Calculated properties

amorphous HfO2 surface with an OH density of 6.7 nm⁻², reaction HfCl4 → HfCl3* + Cl* at a full inhibitor layer of trimethoxy(propyl)silane (bound by Si(nPr)(OMe)3 + H* → SiC5H13O2* + CH4O; 2.5 per nm²), 1.19 nm² supercell, gas pressure 10 Pa by transition-state theory on r²SCAN+rVV10 (remark: not checked against measurements; from a constrained structure, not a true saddle; in the adsorbed product the ligand only bridges to the surface; one patch of a glass that a learned potential made; the product can fall back, so it assumes a further step that takes 1 s; the top may be a constrained point on the way into the layer; with estimated vibrations) -> log10 of the net rate per site in s⁻¹, ignoring competing reactions (150 °C) 1.5, log10 of the net rate per site in s⁻¹, ignoring competing reactions (250 °C) -1.3, log10 of the net rate per site in s⁻¹, ignoring competing reactions (350 °C) -3.2
amorphous InGaZnO4 with a low mass density of 4.75 g cm⁻³, In atom (bonded to 5 O and 1 H; to 6 O without the defect; 2.34 Å from the defect) at an O vacancy holding one H (charge +1; as H on metal; the missing O was bonded to 1 In, 2 Ga and 1 Zn; nearest metals Ga at 1.9 Å, Ga at 2.2 Å, In at 2.3 Å, Zn at 2.5 Å and Ga at 3.0 Å) by HSE06 on r²SCAN geometries (remark: such values missed their lab check, which had only other elements; a learned potential made the glass; the sign means little, as η is near 1) -> quadrupole coupling C_Q of ¹¹⁵In 210 MHz
bulk-phase Cu (space group Fm-3m), etch reaction Cu(s) + 2 Hhfac(g) → Cu(hfac)2(g) + H2(g) by r²SCAN+rVV10 -> overall reaction energy per atom removed 0.80 eV
Ti at the coincidence interface of Mo(110) with β-Si3N4(0001), one solute atom per 1.05 nm², matched at 15:2 surface cells, rotated by 19.5°, Si3N4 strained by 3.6% and 1.5% by PBEsol (remark: the same calculation in r2SCAN missed its lab check; an idealized interface, with no sites tried inside the Si3N4) -> Rice-Wang change in the work of separation per solute atom (negative if embrittling) (solute on the Mo fracture surface) 0.44 eV
amorphous SiO2 with 4.1 OH per nm², reaction O-H* + Hf(NMe2)4 → O-Hf(NMe2)3* + HNMe2 (Hf(NMe2)4 = tetrakis(dimethylamido)hafnium) at a full inhibitor layer of CF3COOH (bound by CF3COOH + OH* → C2O2F3* + H2O; 3.4 per nm²), 1.45 nm² cell by optB88-vdW//r²SCAN+rVV10 (remark: not checked against measurements; from a constrained structure, not a true saddle; one patch of a glass that a learned potential made; the slab has a lower form) -> transition-state energy (relative to the separated reactants) -0.22 eV, activation barrier (from the adsorbed state) 0.60 eV
a free-standing (101) film of 2 cation layers cut from tetragonal (P42/nmc) Hf0.5Zr0.5O2, indexed on a 3.6 × 3.6 × 5.2 Å cell, Hf and Zr in alternate planes, with 4 H2O taken up on each face per 45 Å² cell by r²SCAN on r²SCAN+rVV10 geometries (remark: not checked against measurements; sensitive to the arrangement of H) -> magnitude of the difference between its faces' vacuum levels 0.02 eV
gas-phase dissociative electron attachment e⁻ + B(CH2Ph)Cl2 → BCl2⁻ + CH2Ph by ωB97M-V//ωB97X-D3(BJ) (remark: not checked against measurements) -> thermochemical threshold energy at 0 K 2.61 eV
isolated Co atom on unsupported graphene with a divacancy whose rim has 4 C sites occupied by O by r²SCAN+rVV10 (remark: this method missed its lab check) -> binding energy (at its deepest site, against the free atom, positive if bound) 1.80 eV, energy relative to bulk Co (at its deepest site) 3.10 eV, energy relative to an adatom on the pristine sheet (at its deepest site) -0.97 eV
Rh2CaP2 (space group I4/mmm), r2SCAN-relaxed structure by r2SCAN -> product ρλ of resistivity and mean free path (constant mean free path, along a) 28.8 ×10⁻¹⁶ Ω m², product ρλ of resistivity and mean free path (constant mean free path, along c) 12.9 ×10⁻¹⁶ Ω m², product ρλ of resistivity and mean free path (constant mean free path, from the conductivity's mean over directions) 20.4 ×10⁻¹⁶ Ω m²
non-defect In-O bond near the interface of a-In3GaZn2O8 covered by a-Al2O3, 1.7 Å into the amorphous In3GaZn2O8 from interface 1, total charge 0, reaction: In-O + H2 → In-H + H-O by r2SCAN (remark: one path at one site in one model; may include a change elsewhere in the stack; the end is hardly a minimum; not checked against measurements) -> energy of the final state relative to the neutral site alone and H2 in the gas 1.38 eV
an isolated pair of neutral B and Cu atoms, lowest electronic state found, positive if the Cu end is positive by scalar-relativistic r²SCAN -> dipole moment (0.1 Å apart) -1.54 D, dipole moment (0.125 Å apart) -1.24 D, dipole moment (0.15 Å apart) -1.00 D, dipole moment (0.2 Å apart) -0.97 D, dipole moment (0.25 Å apart) -1.28 D, dipole moment (0.3 Å apart) -1.66 D
SiH4(ads) on hex. MoSi2(10-11) (Si-term.) by rev-vdW-DF2 (remark: this method missed its lab check) -> adsorption energy (negative if bound) -0.23 eV
non-crystalline In-Zn oxide of metal composition In:Zn = 1:2, O atom (bonded to 3 In and 1 Zn; 3.94 Å from the defect) at interstitial H (charge -1; as a hydroxyl; nearest metals In at 2.6 Å, Zn at 2.7 Å, In at 2.8 Å, Zn at 2.8 Å and Zn at 2.9 Å) by LAK on r²SCAN geometries (remark: such values missed their lab check; a learned potential made the glass; metals trap two of the electrons, and in HSE06 such forms are almost never as stable as charge +1; includes a lasting rearrangement of the glass) -> quadrupole coupling C_Q of ¹⁷O -2.66 MHz
H-passivated Si(001)-(2×1), reaction SnCl4(g) + H* → SnCl3* + HCl(g) (exchange with a surface group; the two bonds swap partners) at a surface Si atom, in-plane supercell area 2.36 nm² by transition-state theory on HSE06-D3(BJ)//r²SCAN+rVV10 (remark: not checked against measurements; a higher saddle may lie on the way; other bonds change too) -> log10 of the rate constant of crossing the barrier in s⁻¹ (from the adsorbed state, 800 °C) 8.2, log10 of the rate constant of crossing the barrier in s⁻¹ (from the adsorbed state, 1000 °C) 9.0
tetragonal (P42/nmc) Hf0.5Zr0.5O2 with Mn on 6.25% of the cation sites and compensating vacancies on 3.12% of the O sites, stress-free, one quasi-random Hf15Zr15Mn2O62 cell by r²SCAN+rVV10 -> mean Bader charge of Mn 1.53 e, mean Bader charge of Hf 2.73 e, mean Bader charge of Zr 2.69 e, mean Bader charge of O -1.36 e
Au_3/h-BN monolayer, most stable flat-lying geometry by r²SCAN+rVV10 (remark: the flat form may be barely stable, or a saddle; the flat form isn't level) -> shortest Au-Au distance within the cluster 2.54 Å, shortest distance to a surface B atom 2.57 Å, net Bader charge on the cluster -0.09 e, net Hirshfeld spin moment on the cluster 0.8 μB, adhesion energy against the free cluster frozen in this shape (positive if bound) 0.90 eV